Calculations on trigonal HfZrAsP [No. 164] with MACE-MPA-0 (machine-learned potential) yield an elastic constant C44 of 118.7 GPa, a Poisson's ratio (Hill average) of 0.232, a longitudinal speed of sound in a polycrystal of 5.523 km/s, a transverse speed of sound in a polycrystal of 3.264 km/s and an elastic Debye temperature of 402.2 K.
With N12, we obtain for monoclinic AuAsO4 [No. 15] (remark: doubtful: it relaxed to a cell whose proportions differ from the given one's by over 8%) a volume of 16.3 Å³ per atom.
Calculations on Ni substituting for Co in ZrIrCo4 [F-43m] (1 in 16) with OFR2 (remark: doubtful: it includes the strain energy of another functional's geometry) yield a substitution energy of -0.06 eV.
With r2SCAN+SOC, we obtain for PtSTe [Cm] (remark: doubtful: it includes the strain energy of another functional's geometry) a formation energy of -0.37 eV per atom.
Calculations on Ni3CuAl4 [Pmmm] with r2SCAN yield a lattice constant a of 2.891 Å, a lattice constant b of 4.074 Å and a lattice constant c of 8.149 Å.
Calculations on the orthorhombic LuScO3 (100) surface [No. 62] (slab thickness = 5.6 Å) with HSE06 yield a computed smallest direct gap of 4.233 eV.
Calculations on monoclinic Cu2Sb2S5 [No. 12] with OFR2 (remark: doubtful: it includes the strain energy of another functional's geometry) yield a formation energy of -0.22 eV per atom.
With PBEsol, we obtain for Cd substituting for Sn in Cu2Sn [P4/nmm] (1 in 8) (remark: doubtful) a substitution energy of 0.51 eV.
Calculations on Bi replacing Ag in cubic Pd2AgTe4 [No. 227] (1 in every 8 substituted) with PBEsol+SOC yield a density of states within about 0.4 eV of the Fermi level of 0.562 states/eV per atom.
Calculations on tetragonal TiMnRh2 [No. 123] with PBEsol yield an elastic constant C12 of 186.3 GPa, an elastic constant C13 of 139.7 GPa, an elastic constant C33 of 290.1 GPa, an elastic constant C44 of 91.79 GPa, a largest spin moment on one atom of 3.839 μB and a Poisson's ratio (Hill average) of 0.321.
Calculations on AlBNP [P3m1] with DSH yield a computed widest gap near the Fermi level of 2.259 eV and a computed gap between filled and empty levels of 2.259 eV.
With vdW-DF-cx, we obtain for rhombohedral Ir4As4Te3Se [No. 146] (remark: doubtful: it includes the strain energy of another functional's geometry) a formation energy of -0.42 eV per atom.
With MACE-MPA-0 (machine-learned potential), we obtain for InAl2PAs2 [C2/m] a volume of 19.3 Å³ per atom.
With HSE06, we obtain for cubic Mn3Rh [No. 221] a computed band gap of 0.00 eV.
With r2SCAN+SOC, we obtain for Al replacing Ge in beta-MoGe2 (1 in every 18 substituted) (remark: doubtful: it includes the strain energy of another functional's geometry) a substitution energy of -0.60 eV.
With MS-B86bl, we obtain for Ru2Co [P-3m1] a net magnetic moment of 0.63 μB per atom.